DFT results

* Si dangling bond (two Si and one O back bonds) near the interface of HfO2 on Si(001) with a SiO2 interlayer, 0.6 Å into the Si from interface 1, the upper (001) face of Si against SiO2, total charge -1, reaction: Si-H + H in a bond of the channel → bare Si + H2: HSE06 hybrid DFT (remark: one path at one site in one model; the bonds that change differ from those named; an end point may not be fully relaxed; this method missed its lab check) energy of the initial state relative to the neutral dangling bond alone, H2 in the gas and an electron at the conduction edge of Si 1.05 eV, energy of the final state relative to the neutral dangling bond alone, H2 in the gas and an electron at the conduction edge of Si -0.01 eV